DFT results

Ca2RuIr3Ga4 [P-4m2] by r2SCAN => EFG tensor eigenvalue Vzz for Ca 0.07 ×10²¹ V/m², EFG asymmetry (Ca) 0.51, unsigned quadrupole coupling constant (QCC) of Ca 0.071 MHz, Ca NQR frequency ν_NQR (highest line) 0.015 MHz, EFG tensor eigenvalue Vzz for Ru 7.61 ×10²¹ V/m², EFG asymmetry (Ru) 0.00
Al2Te5 [C2/m] by r²SCAN+rVV10 => EFG tensor eigenvalue Vzz for Al -1.62 ×10²¹ V/m², EFG asymmetry (Al) 0.04, unsigned quadrupole coupling constant (QCC) of Al 5.73 MHz, Al NQR frequency ν_NQR (highest line) 1.72 MHz